decomposition of adsorbed NH2NH to adsorbed NH2 and adsorbed NH on the Rh(100) surface | harmonic transition-state theory on optB88-vdW//rev-vdW-DF2 (remark: the same calculation in rev-vdW-DF2 missed its lab check on barriers) | decadic logarithm of the forward rate coefficient in s⁻¹ at 200 °C: 9.1 | decadic logarithm of the forward rate coefficient in s⁻¹ at 300 °C: 9.9 | decadic logarithm of the forward rate coefficient in s⁻¹ at 400 °C: 10.5 | log10 of the reverse rate constant in s⁻¹ at 300 °C, per site at unit coverages: -5.2
reaction Ir(cod)* + O* → Ir(cyclo[CCH2CH2CHCHCH2CH2CH])* + OH* on Ir(100), cod: 1,5-cyclooctadiene | harmonic transition-state theory on optB88-vdW//rev-vdW-DF2 (remark: the same calculation in rev-vdW-DF2 missed its lab check on barriers) | log10 k_fwd (s⁻¹ per site, unit coverages) at 200 °C: 4.5 | log10 k_fwd (s⁻¹ per site, unit coverages) at 300 °C: 5.9 | log10 k_fwd (s⁻¹ per site, unit coverages) at 400 °C: 6.9 | log10 of the reverse rate constant in s⁻¹ at 300 °C, per site at unit coverages: 5.6
step Ru(acac)3* → Ru(acac)2* + acac* on the (0001) face of ruthenium precovered by 5.7 NH adsorbates per nm², 1.59 nm² cell, acac: acetylacetonate | harmonic transition-state theory on RPBE//rev-vdW-DF2 (remark: the barrier may be far too high, as the path may not begin at the reactant's lowest pose; DFT didn't follow the whole path; may be too fast, as any rise to the separated fragments isn't counted; the reactant is unbound in this method, so this means little) | decadic logarithm of the forward rate coefficient in s⁻¹ at 200 °C: 1.8 | decadic logarithm of the forward rate coefficient in s⁻¹ at 300 °C: 3.6 | decadic logarithm of the forward rate coefficient in s⁻¹ at 400 °C: 4.8